| Crystal | Space group | Case | experiment | Method | Remark | Result |
|---|---|---|---|---|---|---|
| cubic Sr2CrReO6 (strontium chromium rhenium oxide) | Fm-3m | -1% (001) biaxial strain | - | PBE | doubtful | mean density of states in a window of roughly ±0.2 eV centred on EF 0.249 states/eV per atom; spin polarisation near the Fermi level -99.86 %; highest spin moment of any atom 2.305 Bohr magnetons; ΔE vs. the undeformed cell 2.599 meV per atom; mean in-plane stress (negative in compression) -3.349 GPa |
| trigonal Sc3C2Cl | P-3m1 | - | - | PET-OMAD-S (machine-learned potential) | - | Voigt–Reuss–Hill shear modulus 71.12 GPa; E_Hill 172.6 GPa; c11 229.5 GPa; c12 54.93 GPa; c13 43.91 GPa; c33 170.8 GPa |
| CoPtPdMn | Pmmm | -2.4% uniaxial strain along [010] | - | PBE | - | net spin moment 0.00 μB/atom |
| tetragonal Si2CGe | P-4m2 | -2% (001) biaxial strain | - | PBE | - | a-axis length 3.382 angstrom; unit-cell edge length c 5.211 angstrom; calculated density 3.924 g/cc; ⟨dNN⟩ 2.057 angstrom; min. C–1NN distance 1.967 angstrom; distance from C to its farthest first-shell neighbor 1.967 angstrom |
| tetragonal ScGaB2N4 | P-42m | ε_[110] = +1.6%, uniaxial | - | SCAN | - | calculated smallest valence-to-conduction band gap at the same k-point 2.976 eV |
| rhombohedral Co3AuSb8 (cobalt gold antimonide) | R-3 | - | - | PBE | - | cell volume per atom 21.6 Å^3/atom |
| orthorhombic HfZrTiN3 (hafnium zirconium titanium nitride) | Imm2 | - | - | PBE | - | a-axis length 3.166 angstrom; cell parameter along the b axis 4.480 angstrom; unit-cell edge length c 9.500 angstrom; calculated density 8.863 g/cc; ⟨dNN⟩ 2.211 angstrom; min. Zr–1NN distance 2.240 angstrom |
| CsCl-type RbBr | Pm-3m | on the lattice of CsBr | unstrained RbBr (Fm-3m): static permittivity = 4.87 | PBEsol | - | static k value 14.3 |